Simulation summary

CsScS₂ (P6₃/mmc), -3% uniaxial strain parallel to [1-100] / MACE-MPA-0+D3(BJ) (machine-learned potential) / lowest optical-branch frequency at the BZ center (negative for an imaginary mode) 52.14 cm^-1